r²SCAN run on intermetallic Ta6Mo5Fe (space group Immm) finished: bulk modulus = 227 GPa
r²SCAN run on intermetallic LaNi2Ga (space group R-3m) finished: number of electrons in occupied 4s states per Ga atom = 1.2, occupied Ga 4s band centre relative to EF = -7.21 eV, number of electrons in occupied 4p states per Ga atom = 2.5, occupied Ga 4p band centre relative to EF = -2.90 eV
HSE06 run on PtAuF6 (space group P-1) finished: calculated band gap = 2.5 eV
r2SCAN+U run on CuNbO3Cl (space group P-1) finished: average atomic basin volume of copper from Bader analysis = 10.8 Å3, average atomic basin volume of niobium from Bader analysis = 10.0 Å3, average atomic basin volume of oxygen from Bader analysis = 14.5 Å3, average atomic basin volume of chlorine from Bader analysis = 22.7 Å3